Simulation summary

At the PBE level, Sn₂Hg in Fm3̄m, cubic shows a formation energy per atom of 0.14 eV/atom.
At the PBEsol level, ZnCdSe₂ in P3m1, trigonal (shear strain of +1.5% between the [11̄00] and [0001] directions) (remark: doubtful: the differences between the cells may be largely numerical noise or rounding) shows a CBM effective mass of 0.07 mₑ.
At the GFN1-xTB (tight binding) level, Ga₅InAs₅Sb in P3m1, trigonal shows a mean atomic volume of 25.0 Å³ per atom.
According to SevenNet-l3i5 (machine-learned potential), CoIrMn₆N₂ in Fm3̄m, cubic (remark: without LO-TO splitting) has a top zone-centre optical mode of 625 cm^-1.
At the PBE level, Ni₈Pr₂As in Amm2, orthorhombic shows a lattice parameter a of 3.974 Å, a cell length b of 16.69 Å and a unit-cell parameter c of 4.960 Å.
At the PBEsol level, Sr2HfRuO6 in I4/m shows a net spin moment of 0.20 μ_B/atom.
According to PBE+U, Zr₃Gd₂Ge₃ in Amm2, orthorhombic has a formation energy per atom of -0.73 eV/atom.
According to r2SCAN, a nanosheet of gallium(II) sulfide has a theoretical VBM–CBM gap of 2.81 eV.
At the GFN1-xTB (tight binding) level, W₂S₃Se in Cm, monoclinic (at a pressure of 4 GPa) (remark: doubtful) shows a CBM effective mass of 0.58 mₑ.
According to PBEsol, GaAlSb2 in R3m (-4.5% uniaxial strain along [11-20], other dimensions held) has a theoretical VBM–CBM gap of 0.23 eV.
At the PBE level, SnVSrBaO₆ in P3m1, trigonal shows a mass density of 5.196 g/cm3, an avg. NN distance rNN of 2.129 Å, a lattice parameter a of 5.860 Å, a unit-cell parameter c of 5.272 Å and a mean bond length between the V site and its 6 nearest neighbours of 1.972 Å.
According to PBE, Na₃H₆TaO₇ in R3, rhombohedral has a formation energy per atom of -1.63 eV/atom.
According to r2SCAN, Al₃GaZn₆O₁₂ in Cm, monoclinic (+2% biaxial strain parallel to (001), zero out-of-plane strain) has a CBM effective mass of 0.27 mₑ.
At the LDA level, TiLiCs₂F₆ in Fm3̄m, cubic (at a pressure of 3 GPa) shows a density of states at the Fermi energy of 1.351 states/eV per atom, a spin polarization near the Fermi level of 100 % and a largest atomic spin magnetic moment of 0.885 μ_B.
According to optB88-vdW, sodium oxide in Fm3̄m, cubic (shear strain of +1.5% between the [001] and [110] directions) has a theoretical VBM–CBM gap of 2.02 eV.
At the r2SCAN level, CuLiS in P6₃/mmc, hexagonal (biaxially strained by +1% in the (0001) plane) shows a CBM effective mass of 0.21 mₑ.